{"formula": "palladium platinum silver antimonide (PdPtAgSb)", "sg": "F-43m, No. 216", "xc": "r2SCAN", "Pd 4d PDOS at EF (states/eV/Pd atom)": 0.26, "Pt 5d PDOS at EF (states/eV/Pt atom)": 0.35, "Ag 4d PDOS at EF (states/eV/Ag atom)": 0.059, "Sb 5s PDOS at EF (states/eV/Sb atom)": 0.072, "Sb 5p PDOS at EF (states/eV/Sb atom)": 0.42}
{"formula": "calcium niobium nitride (CaNbN2)", "sg": "R-3m, No. 166", "xc": "r2SCAN", "E_form [eV atom⁻¹]": -1.38}
{"formula": "magnesium palladium oxide (Mg2Pd3O8)", "sg": "C2/m, No. 12", "xc": "r2SCAN", "second-order elastic constant C46 [GPa]": -5.4}
{"formula": "Mo3Rh3Pt2 intermetallic", "sg": "Pmmm, No. 47", "xc": "r2SCAN", "mean imaginary part of the interband dielectric function from 800 to 2500 nm": 87}
{"formula": "Sr2RhZn intermetallic", "sg": "Amm2, No. 38", "xc": "r2SCAN", "interband part of Im ε(ω) at a photon energy of 0.5 eV": 21, "interband part of Im ε(ω) at a photon energy of 0.75 eV": 35, "interband part of Im ε(ω) at a photon energy of 1 eV": 24, "interband part of Im ε(ω) at a photon energy of 1.25 eV": 17, "interband part of Im ε(ω) at a photon energy of 1.5 eV": 17, "interband part of Im ε(ω) at a photon energy of 2 eV": 13}
{"formula": "C20H36N4O10", "sg": "P-1, No. 2", "xc": "r2SCAN+rVV10", "hull distance [meV atom⁻¹]": 108, "cohesive energy [eV atom⁻¹]": 4.54, "mass per unit volume [g cm⁻³]": 1.42}
{"formula": "ytterbium manganese germanide (YbMnGe)", "sg": "P-62m, No. 189", "xc": "r2SCAN", "magnetic moment per atom [Bohr magnetons per atom]": 0.00}
{"formula": "CaAg2Al intermetallic", "sg": "R-3m, No. 166", "xc": "r2SCAN", "average volume per atom [A^3/atom]": 22.1}
{"formula": "La8As4P3S", "sg": "R-3m, No. 166", "xc": "r2SCAN+rVV10", "interband part of Im ε(ω) at a photon energy of 0.5 eV": 0.43, "interband part of Im ε(ω) at a photon energy of 0.75 eV": 0.12, "interband part of Im ε(ω) at a photon energy of 1 eV": 0.20, "interband part of Im ε(ω) at a photon energy of 1.25 eV": 2.6, "interband part of Im ε(ω) at a photon energy of 1.5 eV": 6.1, "interband part of Im ε(ω) at a photon energy of 2 eV": 7.7}
{"formula": "rubidium europium fluoride (RbEu4F10)", "sg": "I4/mmm, No. 139", "xc": "r2SCAN", "ωp [eV]": 0.26, "r.m.s. Fermi speed [×10⁵ m/s]": 0.17, "λ × ρ0 [×10⁻¹⁶ Ω m²]": 136, "lowest plasma frequency ωp [eV]": 0.01, "highest plasma frequency ωp in any direction [eV]": 0.31, "product of resistivity and electron mean free path along the most favourable axis [×10⁻¹⁶ Ω m²]": 90.7}
{"formula": "rubidium samarium sulfide (RbSmS4)", "sg": "P4/nbm, No. 125", "xc": "HSE06", "remark": "4f levels left out", "computed band gap Eg [eV]": 2.03}
{"formula": "lead cadmium manganese fluoride (PbCdMn2F8)", "sg": "Cmmm, No. 65", "xc": "r2SCAN+U shifted to the HSE06 gap", "optical absorption edge at 1 μm⁻¹ (direct transitions only) [eV]": 4.59, "computed absorption onset relative to the band gap [eV]": 0.27, "optical absorption edge at 10 μm⁻¹ (direct transitions only) [eV]": 5.56, "direct absorption coefficient at 589 nm [per μm]": 0.00, "theoretical maximum power conversion efficiency of a 0.5 μm thick solar cell from direct absorption [%]": 0.0}
{"formula": "Nb2Pd3Pt4 intermetallic", "sg": "C2/m, No. 12", "xc": "r2SCAN", "ρλ figure of merit along the worst transport axis [×10⁻¹⁶ Ω m²]": 25.0}
{"formula": "CaMgIr intermetallic", "sg": "Pnma, No. 62", "xc": "r2SCAN", "Re(ε) at 633 nm": -0.99, "imaginary permittivity ε″ at 633 nm": 19}
{"formula": "WMoSe4", "sg": "P-6m2", "xc": "r2SCAN+rVV10 shifted to the HSE06 gap", "static refractive index n(0)": 3.53, "high-frequency dielectric constant": 12.4, "RI at 589 nm": 4.26, "optical anisotropy Δn in the long-wavelength limit": 0.716, "double refraction for 589 nm light": 1.337, "optical absorption edge at 1 μm⁻¹ (direct transitions only) [eV]": 1.87}
{"formula": "TbOsB4", "sg": "Pbam", "xc": "r2SCAN", "Tb 5d PDOS at EF (states/eV/Tb atom)": 0.14, "Os 5d PDOS at EF (states/eV/Os atom)": 0.35, "B 2p PDOS at EF (states/eV/B atom)": 0.071}
{"formula": "Sc3Zn8Al", "sg": "R3m", "xc": "r2SCAN", "average QTAIM charge of Sc [e]": 1.44, "average QTAIM charge of Zn [e]": -0.57, "average QTAIM charge of Al [e]": 0.23}
{"formula": "EuAl2Se2S2", "sg": "Cccm", "xc": "HSE06", "computed smallest direct gap [eV]": 3.12}
{"formula": "cobalt ruthenium antimonide (CoRuSb4)", "sg": "P2/m, No. 10", "xc": "r2SCAN", "Co–Sb nearest-neighbor distance [Å]": 2.54, "Ru–Sb nearest-neighbor distance [Å]": 2.65}
{"formula": "Ti2SiAsTe2", "sg": "P-4m2, No. 115", "xc": "r2SCAN+rVV10", "bulk modulus B [GPa]": 52}
{"formula": "potassium palladium hafnium fluoride (KPdHfF7)", "sg": "Pnna, No. 52", "xc": "HSE06", "computed band gap Eg [eV]": 4.07}
{"formula": "Y2Pt5Au intermetallic", "sg": "Pbam, No. 55", "xc": "r2SCAN", "second-order elastic constant C11 [GPa]": 281, "second-order elastic constant C12 [GPa]": 110, "second-order elastic constant C13 [GPa]": 137, "second-order elastic constant C22 [GPa]": 285, "second-order elastic constant C23 [GPa]": 136, "second-order elastic constant C33 [GPa]": 248}
{"formula": "Ta4ZnC2As", "sg": "P-6m2, No. 187", "xc": "r2SCAN", "4s orbital population per As atom (occupied states)": 1.5, "occupied As 4s band center relative to the Fermi level [eV]": -12.51, "4p orbital population per As atom (occupied states)": 3.6, "occupied As 4p band center relative to the Fermi level [eV]": -4.61}
{"formula": "C9H16O5S", "sg": "P21", "xc": "r2SCAN+rVV10", "electron DOS effective mass [m0]": 1.9, "NC (300 K) [cm⁻³]": 6.4e+19, "gap to the next-higher conduction band [eV]": 0.17, "effective mass of holes [m0]": 39, "valence-band density-of-states effective mass [m0]": 13, "Nv at 300 K [cm⁻³]": 1.2e+21}
{"formula": "ThNi2Zn intermetallic", "sg": "R-3m, No. 166", "xc": "r2SCAN", "ρλ figure of merit along the worst transport axis [×10⁻¹⁶ Ω m²]": 20.9}
{"formula": "MnP4O12", "sg": "P21/c, No. 14", "xc": "r2SCAN+U", "average electron effective mass [m0]": 2.00}
{"formula": "FeSn2(CN)6", "sg": "P-3, No. 147", "xc": "HSE06", "computed smallest direct gap [eV]": 4.87, "computed band gap with SOC [eV]": 4.71, "computed minimum direct band gap with spin-orbit coupling [eV]": 4.83}
{"formula": "copper gold germanide (Cu9Au2Ge)", "sg": "P4/mmm, No. 123", "xc": "r2SCAN", "average QTAIM charge of Cu [e]": 0.14, "average QTAIM charge of Au [e]": -0.59, "average QTAIM charge of Ge [e]": -0.08}
{"formula": "Li5Co3O8", "sg": "P1", "xc": "r2SCAN+U", "Co–O nearest-neighbor distance [Å]": 1.81, "Li–O nearest-neighbor distance [Å]": 1.97}
{"formula": "uranium osmium boride (UOs3B2)", "sg": "P6/mmm, No. 191", "xc": "r2SCAN", "U 6d PDOS at EF (states/eV/U atom)": 0.14, "U 5f PDOS at EF (states/eV/U atom)": 0.81, "Os 5d PDOS at EF (states/eV/Os atom)": 0.41, "B 2p PDOS at EF (states/eV/B atom)": 0.036}
{"formula": "TiRhPt2 intermetallic", "sg": "P4/mmm, No. 123", "xc": "r2SCAN", "DOS at EF [per eV per atom]": 0.65}
{"formula": "platinum copper boride (Pt3CuB)", "sg": "R-3m, No. 166", "xc": "r2SCAN", "optical reflectivity R at 450 nm [%]": 48, "optical reflectivity R at 550 nm [%]": 56, "optical reflectivity R at 633 nm [%]": 62, "optical reflectivity R at 650 nm [%]": 63}